Simulation summary

When orthorhombic CsRbAuP (Ama2) is calculated with PET-MAD-S 1.6 (machine-learned potential), the bulk elastic modulus is 20 GPa.
When Cl replacing Te (site 5 of 5) in monoclinic Zn7Se2Te5 (Cm) (1 in 15) is calculated with GGA-PBEsol, the substitution energy E_sub is 0.7 eV.